## benzene adsorbed on bare Co(0001), coverage 1.19 per nm², intact
r2SCAN+rVV10 results
total Bader charge summed over the adsorbate atoms, net of nuclear charge: -0.56 e
ΔWF on adsorption: -1.31 eV
absolute Hirshfeld spin moment of the adsorbate: 0.27 μB

## aqueous cleavage of the Si-O bond of Si(OH)3-OC2H5 (a cluster model of deposited SiO2) by acid hydrolysis with H3O⁺, extra explicit waters: 3, etchant: 1 M, mechanism: associative
ωB97M-V/SMD//B3LYP-D4 results
remark: this method missed its lab check; probably too high, as the hydronium must stay beside the bond
ΔG‡ at 25 °C (maximum rise in G from the reactants or any prior minimum): 67.6 kJ mol⁻¹
log10 k (Eyring, per bond, k in s⁻¹, 25 °C, 1 M etchant): 0.9
dilute-limit log k at 25 °C (k = second-order Eyring rate constant per bond in M⁻¹ s⁻¹): 0.9

## wurtzite GaN, As incorporated on the Ga sublattice, lowest-energy structure taken separately for each charge
r2SCAN results
remark: not checked against measurements
lowest of the three principal elastic dipole components, charge +2, Fermi level pinned to the VBM (positive = lattice dilation): -2.8 eV
intermediate principal value of the elastic dipole tensor (positive = expansive) for charge state +2, Fermi level at the VBM: 3.3 eV
largest principal value of the elastic dipole tensor in charge state +2 with the Fermi level at the VBM (positive for lattice expansion): 3.3 eV

## the second transition state in the aqueous cleavage of the Ge-Ge bond of Ge(OH)3-GeH3 (a cluster model of germanium) by HF, 3 further explicit waters, etchant at 1 mol/L, associative path; at this point: Ge-Ge breaks
B3LYP-D4/C-PCM results
r(Ge–Ge_leaving): 3.559 angstrom
imag. freq. (abs. value): 66 1/cm

## Cl_i in a-InGaZnO4, electron chemical potential at the CBM, ½Cl2 as the reservoir
HSE06 (relaxed in HSE06) results
remark: a learned potential made the glass; not checked against measurements
standard deviation of the formation energy over sites, charge state -1: 0.48 eV

## F-terminated α-cristobalite SiO2(101) (4.9 F nm⁻²), etch step (*O)2SiF2 + HF(g) + HF(g) → (*O)SiF3 + *OH + HF(g) (HF breaking the Si-O back bond, with a second HF as the proton's relay; once the site has reacted with 1 HF), in-plane cell area of 1.63 nm²
r2SCAN+rVV10 results
remark: charges from the smooth valence density
net Bader charge on the Si atom involved in the reaction at the transition state: 3.29 e
net Bader charge on the O atom involved in the reaction at the transition state: -1.55 e

## Mo(C6H6)2 on Mo(110) with 11.4 preadsorbed H atoms per nm², A = 1.75 nm²
r2SCAN+rVV10//rev-vdW-DF2 results
remark: the same calculation in rev-vdW-DF2 missed its lab check on clean surfaces
adsorption energy E_ads (negative = bound): -1.92 eV
adsorption energy relative to that on the clean surface (positive = destabilized): 0.36 eV

## amorphous Ta2O5 with 4.7 OH per nm², reaction O-H* + Hf(NEtMe)4 → O-Hf(NEtMe)3* + HNEtMe (Hf(NEtMe)4 = tetrakis(ethylmethylamido)hafnium), 1.27 nm² cell, gas at 10 Pa
transition-state theory on HSE06-D3(BJ)//r2SCAN+rVV10 results
remark: not checked against measurements; an upper limit; one patch of a glass that a learned potential made; the slab has a lower form
Arrhenius-form activation energy for release of the gaseous product from the surface at 250 °C: 0.91 eV
log10(k_des/s⁻¹) of the gaseous product at 250 °C: 9.5

## substitutional O at a lattice site 2.3 Å below the stepped Ru(10-15) surface, O displaced from the lattice site after relaxation
r2SCAN+rVV10 on rescaled rev-vdW-DF2 geometries results
remark: the same calculation in rev-vdW-DF2 missed its lab check on pure metals; metastable, as the impurity lies over 1 eV lower away from the site
formation energy of substitutional O on the Ru site relative to H2O(g) − H2(g) and Ru(s): 3.31 eV
solute segregation energy (zero at the corresponding site 3.9 Å deep, negative where this site is more stable): -0.39 eV

## aqueous cleavage of the Zn-O bond of Zn(OH)(H2O)2-OIn(OH)2(H2O) (a cluster model of an oxide of In, Ga, Zn or Sn, such as IGZO or ITO) by acid hydrolysis with H3O⁺, 1 M etchant, +3 explicit H2O, hydrolytic cleavage
r2SCAN-D4/SMD//B3LYP-D4 results
remark: this method missed its lab check; includes the metal's uptake of water; the metal may hold too few waters; forms with a further bridge, which can be much lower, were left out
Gibbs energy change ΔG for forming the prereaction complex from the separated reactants at 25 °C: -57.4 kJ mol⁻¹
Gibbs energy of the activated complex for zinc–oxygen bond rupture minus that of the isolated reactants at 25 °C: -29.1 kJ mol⁻¹
ΔGPC relative to isolated reactants (T = 25 °C): -42.7 kJ mol⁻¹

## a-HfO2 with a surface OH coverage of 6.7 per nm², reaction [C4H10O3P]H* + Hf(NEtMe)4 → [C4H10O3P]Hf(NEtMe)3* + HNEtMe (Hf(NEtMe)4 = tetrakis(ethylmethylamido)hafnium) at a full inhibitor layer of butylphosphonic acid (bound by BuPO3H2 + OH* → PC4H10O3* + H2O; 3.3 per nm²), in-plane cell area 1.19 nm², pressure of the gas 10 Pa
transition-state theory on rev-vdW-DF2//r2SCAN+rVV10 results
remark: not checked against measurements; one patch of a glass that a learned potential made; with estimated vibrations
Arrhenius-form activation energy for release of the gaseous product from the surface at 250 °C: 0.49 eV
log10(k_des/s⁻¹) of the gaseous product at 250 °C: 11.8

## amorphous-phase TiO2, reaction Ti-O + NH3 → Ti-NH2 + H-O of one molecule with one Ti-O bond, single reaction site picked for a low TS: breaking bond 1.78 Å, first shell of attacked Ti 5 O, first shell of leaving O 2 Ti, angle at leaving atom 131°
r2SCAN on r2SCAN+rVV10 geometries results
remark: barely checked against measurements; a learned potential made the glass; other bonds change too; probably about 0.2 eV too low, to judge by coupled cluster on molecules; the search is unsure in glasses with a metal; the attacked bond doesn't fully break
energy of the activated complex relative to the free gas and the bare glass: 0.82 eV
ETS − E(lowest state of the molecule beside the bond): 1.07 eV